Calculated properties

Within PBEsol, randomly placed Re atoms on Ru sites in Ru in P63/mmc (6.2 per 100 lattice sites) is found to have a shortest Re–Re distance of 2.64 Å, a smallest separation between any rhenium atom and its nearest ruthenium neighbour of 2.61 Å and a shortest Ru–Ru distance of 2.61 Å.